| Crystal | Space group | Theory | Result |
|---|---|---|---|
| CsCu2S2 | I4/mmm | PBE | density 4.86 g/cm³; cohesive energy 3.34 eV/atom; states at Fermi level 0.66 per eV per atom |
| SmY2Pd2 | R-3 | r2SCAN | density 7.24 g/cm³; energy above competing phases 25 meV/atom; states at Fermi level 1.09 per eV per atom |